Simulation summary

At the DFT-r2SCAN level, MgBeSi₂As₄ in #82 (temperature: 300) shows a κL,c(300 K) from DFT (r2SCAN) + phonon BTE of 29.47 W/m·K.
At the r2SCAN+rVV10 level, AgCuSiTe₃ in #9 (temperature: 300) shows a κL,c(300 K) from DFT (r2SCAN) + phonon BTE of 1.69 W/m·K.
According to DFT-r2SCAN, KTaWSi₄N₈ in #25 (temperature: 300) has a κL,c(300 K) from DFT (r2SCAN) + phonon BTE of 71.97 W/m·K.
At the DFT-r2SCAN level, β-Ge₃N₄ (temperature: 300) shows a κL,c(300 K) from DFT (r2SCAN) + phonon BTE of 104.17 W/m·K and a κ_lat/α_linear (r2SCAN, 300 K) of 36.95 MW/m.
At the DFT-r2SCAN level, tetragonal SiS2 in I-42d (temperature: 300) shows a κL,c(300 K) from DFT (r2SCAN) + phonon BTE of 16.54 W/m·K.
According to DFT-r2SCAN, HgBeSe₂ in #122 (temperature: 300) has a κL,c(300 K) from DFT (r2SCAN) + phonon BTE of 1.42 W/m·K.
According to DFT-r2SCAN, Cu₂BeSiS₄ in #82 (temperature: 300) has a κL,c(300 K) from DFT (r2SCAN) + phonon BTE of 8.51 W/m·K.
At the DFT-r2SCAN level, Zn₃BeSe₄ in #160 (temperature: 300) shows a κL,c(300 K) from DFT (r2SCAN) + phonon BTE of 14.03 W/m·K and an increase in κL from natural abundance to isotopically pure at room temperature in r2SCAN of 5.0 %.
According to r2SCAN+rVV10, ordered SnTe₀.₅Se₀.₅ in #4 (temperature: 300) has a κL,c(300 K) from DFT (r2SCAN) + phonon BTE of 1.27 W/m·K.
According to DFT-r2SCAN, LiTiPdIn in #216 (temperature: 300) has a κL,c(300 K) from DFT (r2SCAN) + phonon BTE of 8.54 W/m·K.
At the r2SCAN+rVV10 level, Sr₃LuBi₃ in #198 (temperature: 300) shows a κL,c(300 K) from DFT (r2SCAN) + phonon BTE of 0.62 W/m·K.
At the DFT-r2SCAN level, BN in F-43m (temperature: 300) shows a κL,c(300 K) from DFT (r2SCAN) + phonon BTE of 849.73 W/m·K and an increase in κL from natural abundance to isotopically pure at room temperature in r2SCAN of 121.2 %. In experiments on it, the thermal conductivity is 6 W/(cm K), or 600 W/(m K) (cubic, polycrystal).